When a 4-atom Mg cluster on α-cristobalite SiO2(101) with 2.4 OSiMe3 and 2.4 OH per nm² (lowest form found, unreacted with the surface) is calculated with r2SCAN+rVV10 (remark: this method missed its lab check; an atom lies within the surface; may include a change of the surface itself; includes the cost of raising sunken adatoms to the surface; includes a change of depth between the clusters), the dissociation energy for loss of one atom as an isolated adatom is 0.64 eV.
When Ni_6/β-Si3N4(10-10), NH2 density 4.5 nm⁻², NH density 4.5 nm⁻² (lowest form found, unreacted with the surface) is calculated with PBEsol (remark: the same calculation in r2SCAN+rVV10 missed its lab check; may include a change of the surface itself; an atom lies within the surface; rests on an intact structure that is metastable against reacting with the surface; the program warned about an electronic state), the dissociation energy for loss of one atom as an isolated adatom is 0.94 eV.
We ran r2SCAN+rVV10 on a 6-atom Fe cluster on bare Si(100), with buckled dimers (p(2×2)) (lowest form found, unreacted with the surface) (remark: this method missed its lab check; an atom lies within the surface; the lowest form lies wholly beneath the top layer; includes a change of depth between the clusters; the intact adatom is only metastable; a larger cell may hold a lower, longer shape; rests on an intact structure that is metastable against reacting with the surface; its magnetic state differs between methods; the flat form isn't level) and found that its dissociation energy for loss of one atom as an isolated adatom is 0.78 eV.